DFT results

| Compound | Case | Theory | Remark | Theoretical bandgap shift caused solely by the dopants' lattice strain [eV] |
|---|---|---|---|---|
| germanium (space group Fd-3m) substitutionally doped with silicon to 2.0×10²⁰ atoms/cm³ (0.463 atomic percent) | neutral dopants in a periodic supercell, undoped r2SCAN lattice parameters | r2SCAN meta-GGA | not checked against measurements | 0.002 |
| silicon (space group Fd-3m) substitutionally doped with bismuth to 7.7×10²⁰ atoms/cm³ (1.56 atomic percent) | neutral dopants in a periodic supercell, undoped r2SCAN lattice parameters | r2SCAN meta-GGA | not checked against measurements | 0.018 |
| Ge (Fd-3m) with C on 0.781% of the Ge sites (3.4×10²⁰ cm⁻³) | periodic array of neutral dopants, at the undoped r2SCAN lattice | r2SCAN meta-GGA | not checked against measurements | 0.029 |
| Ge (Fd-3m) with Sb on 3.12% of the Ge sites (1.4×10²¹ cm⁻³) | periodic array of neutral dopants, at the undoped r2SCAN lattice | r2SCAN meta-GGA | not checked against measurements; rough, as the carriers share unlike valleys | -0.075 |
| silicon (space group Fd-3m) with a substitutional aluminum concentration of 1.5×10²¹ atoms/cm³ (3.12 at.%) | neutral dopants in a periodic supercell, undoped r2SCAN lattice parameters | r2SCAN meta-GGA | not checked against measurements | 0.014 |
| silicon (space group Fd-3m) substitutionally doped with nitrogen to 3.9×10²⁰ atoms/cm³ (0.781 atomic percent) | ordered array of charge-neutral dopants, undoped r2SCAN cell parameters, dopant point group 3m | r2SCAN meta-GGA | not checked against measurements; another form is close in energy, and other methods may prefer it | -0.012 |
| Si (Fd-3m) with Sn on 0.781% of the Si sites (3.9×10²⁰ cm⁻³) | periodic array of neutral dopants, at the undoped r2SCAN lattice | r2SCAN meta-GGA | not checked against measurements | 0.008 |
| Si (Fd-3m) with C on 0.463% of the Si sites (2.3×10²⁰ cm⁻³) | periodic array of neutral dopants, at the undoped r2SCAN lattice | r2SCAN meta-GGA | not checked against measurements | -0.010 |
| germanium (space group Fd-3m) substitutionally doped with thallium to 6.8×10²⁰ atoms/cm³ (1.56 atomic percent) | neutral dopants in a periodic supercell, undoped r2SCAN lattice parameters | r2SCAN meta-GGA | not checked against measurements | -0.031 |
| germanium (space group Fd-3m) substitutionally doped with boron to 8.1×10²⁰ atoms/cm³ (1.85 atomic percent) | neutral dopants in a periodic supercell, undoped r2SCAN lattice parameters | r2SCAN meta-GGA | not checked against measurements | 0.059 |